Computed values

tetragonal Ba2SnBi2 (space group P4/mbm) was studied in PET-OMAD-S (machine-learned potential), where its lowest optical phonon at the zone centre (negative if imaginary) equals 27.40 cm⁻¹.
tetragonal La5SiTe4 (space group I4/m) was studied in DFT-PBEsol, where its lowest optical phonon at the zone centre (negative if imaginary) equals 53.35 cm⁻¹.
MgLaSc2Pd4 (space group R-3m) was studied in DFT-PBEsol, where its lowest optical phonon at the zone centre (negative if imaginary) equals 63.56 cm⁻¹.
BaSr2Pd2 (space group Cmc21) was studied in DFT-PBEsol, where its lowest optical phonon at the zone centre (negative if imaginary) equals 34.26 cm⁻¹.
Within DFT-PBEsol, orthorhombic ScAsTe (space group Pnma) is found to have a lowest optical phonon at the zone centre (negative if imaginary) of 79.96 cm⁻¹.
Within MACE-MPA-0 (machine-learned potential), Mn2Co2SiGe (space group P-6m2) is found to have a lowest optical phonon at the zone centre (negative if imaginary) of -65.70 cm⁻¹.
211 MAX phase Hf2AlC was studied in DFT-PBEsol, where its lowest optical phonon at the zone centre (negative if imaginary) equals 53.19 cm⁻¹.
Within PET-OMat-S (machine-learned potential), orthorhombic Hf2WTiO8 (space group Cmm2) is found to have a lowest optical phonon at the zone centre (negative if imaginary) of -317.3 cm⁻¹.
Within DFT-PBEsol, Sc4TiN4 (space group I4/m) is found to have a lowest optical phonon at the zone centre (negative if imaginary) of 244.8 cm⁻¹.
Within SevenNet-0 (machine-learned potential), orthorhombic Co3PdNi (space group Cmcm) is found to have a lowest optical phonon at the zone centre (negative if imaginary) of 35.52 cm⁻¹.
Within DFT-PBEsol, monoclinic scandium orthovanadate (space group P2/c) is found to have a lowest optical phonon at the zone centre (negative if imaginary) of 82.65 cm⁻¹.
Ca2Cu2Ga (space group C2/c) was studied in DFT-PBEsol, where its lowest optical phonon at the zone centre (negative if imaginary) equals 83.73 cm⁻¹.
Within PET-OMat-S (machine-learned potential), Cd4HgS4Te (space group Imm2) is found to have a lowest optical phonon at the zone centre (negative if imaginary) of 26.81 cm⁻¹.
hexagonal Mn6Ge2P (space group P-62m) was studied in MACE-MPA-0 (machine-learned potential), where its lowest optical phonon at the zone centre (negative if imaginary) equals 116.2 cm⁻¹.
monoclinic In2Al3PAs4 (space group Cm) was studied in MACE-MPA-0 (machine-learned potential), where its lowest optical phonon at the zone centre (negative if imaginary) equals 51.14 cm⁻¹.
Within DFT-PBEsol, monoclinic Co3Pt2Ni4 (space group C2/m) is found to have a lowest optical phonon at the zone centre (negative if imaginary) of 93.47 cm⁻¹.
orthorhombic W2Cr (space group Cmcm) was studied in MACE-MPA-0 (machine-learned potential), where its lowest optical phonon at the zone centre (negative if imaginary) equals 110.6 cm⁻¹.
Mg4HfAg5 (space group P4/mmm) was studied in DFT-PBEsol, where its lowest optical phonon at the zone centre (negative if imaginary) equals 46.37 cm⁻¹.
Within SevenNet-0 (machine-learned potential), tetragonal CaNbIr2Al (space group I-4m2) is found to have a lowest optical phonon at the zone centre (negative if imaginary) of 89.84 cm⁻¹.
monoclinic Fe4Pt2Pd2Ni (space group C2/m) was studied in EAM (force field) (remark: doubtful: it relaxed to a cell whose proportions differ from the given one's by over 8%), where its lowest optical phonon at the zone centre (negative if imaginary) equals 84.87 cm⁻¹.
Within DFT-PBEsol, cubic HfCrFeAl (space group F-43m) is found to have a lowest optical phonon at the zone centre (negative if imaginary) of 213.9 cm⁻¹.
Within DFT-PBEsol, tetragonal Mg2Ag2In (space group P4/mbm) is found to have a lowest optical phonon at the zone centre (negative if imaginary) of 42.95 cm⁻¹.
AgAl6 (space group R-3m) was studied in PET-MAD-S 1.6 (machine-learned potential), where its lowest optical phonon at the zone centre (negative if imaginary) equals 54.12 cm⁻¹.
orthorhombic ordered Cd0.75Zn0.25Te (space group Pmc21) was studied in bond-order (force field), where its lowest optical phonon at the zone centre (negative if imaginary) equals 34.22 cm⁻¹.